Ti5Al (Cmmm), (001)-plane biaxial strain: +0.8% by PBEsol => theoretical band gap 0.00 eV
MnAu5 (Pmmn) by SevenNet-0 (machine-learned potential) => volume 17.5 Å³/atom
Mg2Mn3S2Te3 (R3m) by MACE-MPA-0 (machine-learned potential) => volume 29.0 Å³/atom
Mg2SnSe4 (I-42m) by PBEsol => elastic constant C13 23.83 GPa, elastic constant C33 35.01 GPa, elastic constant C44 19.56 GPa, Poisson's ratio (Hill average) 0.307, longitudinal speed of sound in a polycrystal 3.093 km/s, transverse speed of sound in a polycrystal 1.632 km/s
CaLaZn (I4mm) by r2SCAN+rVV10 (remark: doubtful: it includes the strain energy of another functional's geometry) => formation energy -0.18 eV/atom
HoAs2O4I (P4/mmm) by HSE06 => largest spin moment on one atom 3.928 μB
Li2PbGeSe4 (I-42m) by AM05 (remark: without LO-TO splitting) => highest zone-center phonon frequency 384 cm-1
Na2CdSnCl6 (R3) by PET-OMat-S (machine-learned potential) => volume 27.3 Å³/atom